Crystal	Case	Theory	Remark	Result
unsupported 5-cation-layer ZrO₂ (101) slab cleaved from the tetragonal P42/nmc phase	indexed on a 3.6 × 3.6 × 5.2 Å cell, with 3 H2O taken up on each face per 45 Å² cell	r²SCAN+rVV10	this method missed its lab check	E_surf (mean of both faces, relative to the crystal and free H2O at 0 K) 0.1 J m⁻²; E_ads per H₂O on the clean slab (negative if exothermic) -1.335 eV
unsupported 2-cation-layer HfO₂ (101) slab cleaved from the tetragonal P42/nmc phase	indexed on a 3.6 × 3.6 × 5.2 Å cell, with 4 H2O taken up on each face per 45 Å² cell	LDA on r²SCAN+rVV10 geometries	the same calculation in r2SCAN+rVV10 missed its lab check; it may have no barrier to the lower form; only metastable	E_surf (mean of both faces, relative to the crystal and free H2O at 0 K) -0.7 J m⁻²; E_ads per H₂O on the clean slab (negative if exothermic) -1.463 eV
unsupported (100) nanosheet comprising 6 cationic layers of orthorhombic Pca21-Hf₀.₅Zr₀.₅O₂	polar axis c, Hf and Zr in alternate planes, 1×2 cell, bare	PBEsol on r²SCAN+rVV10 geometries	not checked against measurements	E_surf (mean of both faces) 1.5 J m⁻²; E_rel (reference: bulk monoclinic P21/c) 464.8 meV per cation; E(parent bulk) − E(monoclinic P21/c bulk) 55.2 meV per cation; vacuum-level shift on going from the negatively to the positively polarised face -0.18 eV